Simulation summary

Compound; System; Functional; Remark; Arrhenius activation energy of the surface reaction starting from the adsorbed state at 250 °C [eV]; log₁₀ of the Arrhenius prefactor for the surface reaction starting from the adsorbed state, in s⁻¹, at 250 °C; Common logarithm of the forward reaction rate coefficient (per second, from the adsorbed state) at 250 °C
a-SiO2 with an OH site density of 4.1 sites/nm²; "reaction [C2H3O2]* + Mo(C6H6)2 → [C2H3O2]Mo(C6H6)* + C6H6 at a full inhibitor layer of acetic acid (bound by AcOH + OH* → C2H3O2* + H2O; 3.4 per nm²), surface cell area 1.45 nm², p = 10 Pa"; transition-state theory on r2SCAN+rVV10; "not checked against measurements; from a constrained structure, not a true saddle; one patch of a glass that a learned potential made; the slab has a lower form; with estimated vibrations"; 1.99; 12.0; -7.1